First-principles data

r2SCAN run on HfZrO4 [Pc], Al on Zr's site next to Y on Zr's site, polar orthorhombic phase, Hf and Zr in alternate (001) planes, charge 0 (remark: such values missed their lab check) finished: initial-state ΔBE(O 1s) vs. defect-free crystal (single atom at r = 4.3 Å from defect center) = -0.56 eV
r2SCAN run on zirconium silicate (ZrSiO4) [#141], O-site F next to Si-site Al, charge state 0 (remark: such values missed their lab check) finished: initial-state ΔBE(O 1s) vs. defect-free crystal (single atom at r = 2.0 Å from defect center) = -0.41 eV, initial-state contribution to the O 1s XPS binding-energy shift from the pristine crystal, averaged over 2 atoms 2.2 Å from the defect centre = -0.62 eV, initial-state contribution to the O 1s XPS binding-energy shift from the pristine crystal, averaged over 2 atoms 3.0 Å from the defect centre = 0.06 eV, initial-state contribution to the O 1s XPS binding-energy shift from the pristine crystal, averaged over 2 atoms 3.1 Å from the defect centre = 0.09 eV, initial-state ΔBE(O 1s) vs. defect-free crystal (single atom at r = 3.3 Å from defect center) = 0.03 eV, initial-state contribution to the O 1s XPS binding-energy shift from the pristine crystal, averaged over 2 atoms 3.7 Å from the defect centre = 0.07 eV
r2SCAN run on monoclinic hafnium oxide [#14], O-site S next to O-site S, +2 charge state, on the oxygen site with 3 hafnium neighbors between 2.04 and 2.14 Å (remark: such values missed their lab check) finished: initial-state ΔBE(O 1s) vs. defect-free crystal (single atom at r = 2.4 Å from defect center) = 0.32 eV, initial-state ΔBE(O 1s) vs. defect-free crystal (single atom at r = 2.6 Å from defect center) = 0.35 eV, initial-state ΔBE(O 1s) vs. defect-free crystal (single atom at r = 3.1 Å from defect center) = 0.61 eV, O 1s binding energy shift from the defect-free crystal in the initial-state approximation, for one atom 3.2 Å from the defect centre (lower value of 2 site types at this distance) = 0.36 eV, initial-state chemical shift of the oxygen 1s binding energy, referenced to the perfect lattice, for the atom with the higher value of 2 distinct kinds lying 3.2 Å from the centre of the defect = 0.56 eV, initial-state ΔBE(O 1s) vs. defect-free crystal (single atom at r = 3.5 Å from defect center) = 0.74 eV
r2SCAN run on tetragonal strontium titanate [#140], Ti-site vanadium, charge state +1 (remark: such values missed their lab check) finished: initial-state ΔBE(O 1s) vs. defect-free crystal (single atom at r = 4.4 Å from defect center) = 0.08 eV